DFT results

r2SCAN+rVV10 gives Be3HgO4 (No. 121) a formation energy of -2.08 eV per atom.
vdW-DF2 predicts that RuO2 (P42/mnm) has a formation energy of -1.37 eV per atom. Measurements on it find a formation enthalpy of -72.8 kcal/mol (298 K).